- SrNiAuZn intermetallic [R3m, No. 160]: MACE-MPA-0 (machine-learned potential) cell volume per atom 22.4 Å³/atom
- calcium magnesium rhodium nitride (Ca3MgRh4N4) [I4/mmm, No. 139]: r²SCAN cell volume per atom 15.1 Å³/atom